DFT results

BEEF-vdW, on RPBE's structures predicts that the (100) facet of orthorhombic Hf3Zr6N in Cmc2_1, No. 36 (slab: large) has an adsorption energy of F by BEEF-vdW of -2.502 eV.